DFT results

cubic BN, sulfur substitutional on nitrogen, most favourable atomic arrangement for each defect charge
functional: r2SCAN
remark: not checked against measurements
relaxation volume ΔV_rel of the +1 charge state, Fermi energy at the valence band edge: 9.4 Å3
Ω_rel for q = +1 with E_F at the conduction-band minimum: 10.0 Å3
gradient of formation energy against tensile biaxial strain, (001) plane, charge +1, p-type limit (E_F at VBM): -362 meV/%
∂E_form/∂ε for [110] uniaxial loading with free lateral relaxation, tensile strain positive, charge +1, Fermi energy at the VBM: -182 meV/%

thermal ALD of Rh on Rh(111) from Rh(hfac)(CO)2, then H2O2, doses: 10 Pa for 2 s then 100 Pa for 10 s, with 5 s purges, hfac: hexafluoroacetylacetonate
functional: a mean-field microkinetic model on r2SCAN+rVV10//rev-vdW-DF2 (worse than guessing on published processes)
remark: this model missed its lab check; depends on steps whose barriers are unknown; the model has no sink for the precursor's carbon, so any that stays limits growth; no sign that the precursor is stable; the slab's lower magnetic state isn't used
highest temperature of the ALD window, scanned from 50 to 400 °C: 400 °C

diffusion of the Mo vacancy along the coincidence interface of tetragonal MoSi2(110) with N-terminated wurtzite AlN(000-1), 4:9 coincidence cell, rotation angle 0.1°, AlN strained by -2.8% and -3.1%
functional: r2SCAN
remark: this method missed its lab check; an idealized interface
energy barrier to migration along [-111]: 2.92 eV
in-plane diffusion barrier ⊥ [-111]: 2.92 eV
minimum migration barrier over directions, relative to the bulk value: -2.98 eV
migration barrier in the easiest direction minus the bulk's, plus the segregation energy: -5.61 eV

parallel bilayer of Bi2Se3 on InSe in AbbA BcAbC stacking, stacking sequence read from the bottom up, capital letters denote anions, lattice-matched by strain
functional: LDA
remark: not checked against measurements
vertical distance between the nearest atomic planes of adjacent layers: 2.727 Å
dipole potential step (upper vacuum relative to lower vacuum): -43.2 mV
interlayer shear mode of rigid layers: 13.6 cm^-1
rigid-layer breathing mode frequency: 24.3 cm^-1

cubic Y2O3, silicon substitutional on yttrium, most favourable atomic arrangement for each defect charge
functional: DD-r2SCAN
remark: not checked against measurements
(+1/−1) CTL above the VBM: 5.51 eV
pressure coefficient of the (+1/-1) transition level relative to the valence band maximum: 37 meV/GPa
pressure coefficient of the energy separation from the (+1/-1) level up to the CBM: -8 meV/GPa

NO adsorbed on the clean Mo(110) surface, intact molecule, surface coverage 0.89 nm^-2
functional: RPBE
remark: the same calculation in r2SCAN+rVV10 missed its lab check
E_ads (negative for stable adsorption): -3.01 eV

substitutional As on one Si site 2.7 Å below the Si-terminated IrSi(011) surface, axis convention b < a < c
functional: rev-vdW-DF2
remark: this method missed its lab check on pure metals
substitution energy of As for Si (As referenced to gas-phase AsH3 minus 3/2 H2, Si to solid Si): 0.35 eV

an O vacancy near the interface of amorphous Al2O3 on amorphous InGaZnO4, 1.6 Å into the amorphous InGaZnO4 from interface 2, total charge +1, reaction: H in the O vacancy → the vacancy + H on a nearby anion
functional: HISS + transition-state theory with a kT/h prefactor
remark: one path at one site in one model; not checked against measurements
log10(k_f/s⁻¹) with zero-point energy correction at 125 °C: -9.2
log10(k_f/s⁻¹) with zero-point energy correction at 400 °C: 0.1

O_i defect in amorphous In-Ga-Zn oxide, cation ratio In:Ga:Zn = 1:3:2, peroxide-type site, coordination in charge state 0: O_a (Ga 1.87 Å, Zn 2.05 Å), O_b (Zn 2.07 Å, In 2.14 Å)
functional: HISS
remark: a learned potential made the glass; not checked against measurements, and a related check on crystals missed; a single hole may be bound too weakly; one site in one model; a lower form of another sort isn't counted
effective electron correlation energy (U): -1.51 eV

gas-phase ligand exchange between BBr3 and BH3 to form BHBr2 and BH2Br
functional: ωB97X-D3(BJ)
interatomic distance R(B-H) of the newly created bond in the first product: 1.19 Å
Mayer bond order of the new B-H bond in the first product: 0.99
charge on B in the first product from Hirshfeld population analysis: 0.12 e
B–Br internuclear separation for the new bond in the second-listed product: 1.89 Å
Mayer bond index for the B-Br bond formed in the second product: 1.34
q(B) (Hirshfeld, second product): 0.15 e

aqueous cleavage of the Si-O bond of Si(OH)3-OB(OH)3⁻ (a cluster model of borosilicate glass) by water (helped by H3PO4), 3 added explicit waters, c(etchant) = 1 mol/L, along the associative path
functional: PBE0-D3(BJ)/SMD//B3LYP-D4
remark: this method missed its lab check; the change with temperature is unreliable
log10 of the reaction rate per bond in 1/s from the Eyring equation at 80 °C with 1 M etchant: 1.1
log10 of the reaction rate per bond in 1/s from the Eyring equation at 160 °C with 1 M etchant: 2.9

the Rh adatom on Rh/Si-terminated MnP-type RhSi(010), ideal cut
functional: PBEsol
remark: the same calculation in r2SCAN missed its lab check on pure metals' adatoms; a lower path may exist
diffusion barrier E_m perpendicular to [100]: 2.46 eV
E_f + E_m, diffusion ⊥ [100], stoichiometric, 300 °C: 2.80 eV

WC (P-6m2), oxygen trapped by the tungsten vacancy, 5 W and 1 C around the O atom, C of the host moved out of lattice position
functional: RPBE on rescaled r2SCAN geometries
remark: not checked against measurements
binding energy of interstitial oxygen to the vacancy excluding ZPE (positive for attraction): 4.03 eV
energy released when the vacancy captures an interstitial O atom (positive if exothermic, with r²SCAN zero-point correction): 4.08 eV

In substituting for one Si atom at a depth of 4.4 Å in Co/Si-terminated CoSi(100)
functional: RPBE on rescaled rev-vdW-DF2 geometries
remark: the same calculation in rev-vdW-DF2 missed its lab check on pure metals; the clean slab may be magnetic
substitution energy of In for Si (In referenced to gas-phase InH3 minus 3/2 H2, Si to solid Si): 1.00 eV

adsorbate-free Ru(0001), C atom (bonded to 3 H and O) of intact adsorbed MeOH, adsorbate coverage of 0.99 per nm²
functional: r2SCAN ΔSCF on r2SCAN+rVV10 geometries
remark: not checked against measurements
core-level C 1s binding-energy shift (relative to C bonded to 3 H and O in gaseous MeOH, after adding the adsorbate-free surface's work function): -1.22 eV
initial-state part of the C 1s shift (relative to C bonded to 3 H and O in gaseous MeOH, after adding the adsorbate-free surface's work function): 1.49 eV
final-state (screening) part of the C 1s shift (relative to C bonded to 3 H and O in gaseous MeOH, after adding the adsorbate-free surface's work function): -2.71 eV

amorphous In-Ga-Zn-O (In:Ga:Zn = 4:1:1), O atom (bonded to 3 In and 1 Zn at 2.08 to 2.29 Å), pristine structure from quench run 3
functional: r2SCAN with semicore states
remark: such values missed their lab check; a learned potential made the glass
C_Q (e²qQ/h) of ¹⁷O: 3.04 MHz